Ti3Se2S4 [P3m1] / r2SCAN+rVV10 / compression modulus 40 GPa
barium zinc pyrovanadate [P21/c, No. 14] / r2SCAN+U / compression modulus 52 GPa
Na2GeP2 [Ibam] / r2SCAN+rVV10 / compression modulus 33 GPa
CeZr7O16 [P-4m2, No. 115] / DFT-r2SCAN / compression modulus 185 GPa
KCuScTe3 [Cmcm] / DFT-r2SCAN / compression modulus 24 GPa
Sc3ReO [C2/m, No. 12] / DFT-r2SCAN / compression modulus 132 GPa
PbY2Te4 [P2/m, No. 10] / r2SCAN+rVV10 / compression modulus 38 GPa
Mg3SeS2 [Cc, No. 9] / r2SCAN+rVV10 / compression modulus 57 GPa
Cs2P2S6 [Immm, No. 71] / DFT-r2SCAN / compression modulus 9 GPa
HfNiAl [P-62m, No. 189] / DFT-r2SCAN / compression modulus 158 GPa
BaAs3 [C2/m, No. 12] / DFT-r2SCAN / compression modulus 39 GPa
ZnInON [Pmc21] / DFT-r2SCAN / compression modulus 136 GPa